{"compound": "S substituting for Al at the Σ5 (210)[001] symmetric tilt grain boundary in L1_2-Al3Sc", "system": "substituting on the most open Al site, one solute atom per 1.12 nm²", "method": "r²SCAN", "remark": "not checked against measurements", "energy of the segregated solute minus that of the solute on a substitutional site in bulk Al3Sc [eV]": -0.96}
{"compound": "Cl substituting for Sc at the coincidence interface of Al3Sc(111) with O-terminated α-quartz SiO2(0001)", "system": "one solute atom per 0.87 nm², matched at 3:4 surface cells, rotated by 30°, SiO2 strained by 1.7% and 1.7%", "method": "r²SCAN", "remark": "not checked against measurements; an idealized interface, with no sites tried inside the SiO2; the partner has distorted; a lower structure may exist; the solute relaxes over 1 Å off that site", "energy of the solute at its most stable segregation site minus that on a substitutional site in bulk Al3Sc [eV]": -4.08}
{"compound": "P substituting for Al at the coincidence interface of Al3Sc(111) with two sheets of graphene", "system": "substituting on the most compressed Al site, one solute atom per 0.87 nm², matched at 3:16 surface cells, rotated by 30°, graphene strained by 1.8% and 1.8%", "method": "r2SCAN+rVV10", "remark": "not checked against measurements; an idealized interface, with no sites tried inside the graphene", "energy of the segregated solute minus that of the solute on a substitutional site in bulk Al3Sc [eV]": -0.71}
{"compound": "Cl substituting for Al at the coincidence interface of Al3Sc(111) with N-terminated TiN(111)", "system": "substituting on the most compressed Al site, one solute atom per 0.87 nm², matched at 1:4 surface cells, rotated by 0°, TiN strained by -3.4% and -3.4%", "method": "r²SCAN", "remark": "not checked against measurements; an idealized interface, with no sites tried inside the TiN", "energy of the segregated solute minus that of the solute on a substitutional site in bulk Al3Sc [eV]": -0.88}
{"compound": "Cl substituting for Al at the coincidence interface of Al3Sc(111) with N-terminated WC-type TaN(0001)", "system": "substituting on the most open Al site, one solute atom per 0.87 nm², matched at 1:4 surface cells, rotated by 0°, TaN strained by -1.6% and -1.6%", "method": "r²SCAN", "remark": "not checked against measurements; an idealized interface, with no sites tried inside the TaN", "energy of the segregated solute minus that of the solute on a substitutional site in bulk Al3Sc [eV]": -0.49}
{"compound": "Cl replacing Sc at the coincidence interface between Al3Sc(111) and Ru(0001)", "system": "one solute atom per 0.87 nm², matched at 3:13 surface cells, rotated by 16.1°, Ru strained by 2.7% and 2.7%", "method": "GGA-PBEsol", "remark": "not checked against measurements; an idealized interface, with no sites tried inside the Ru", "energy of the solute at its most stable segregation site minus that on a substitutional site in bulk Al3Sc [eV]": -1.12}
{"compound": "S substituting for Sc at the metastable form of the coincidence interface of Al3Sc(111) with N-terminated wurtzite AlN(000-1)", "system": "substituting on the most compressed Sc site, one solute atom per 1.16 nm², matched at 4:13 surface cells, rotated by 13.9°, AlN strained by 3.2% and 3.2%", "method": "r²SCAN", "remark": "not checked against measurements; an idealized interface, with no sites tried inside the AlN; the clean interface may be only metastable; the solute relaxes over 1 Å off that site", "energy of the segregated solute minus that of the solute on a substitutional site in bulk Al3Sc [eV]": -1.49}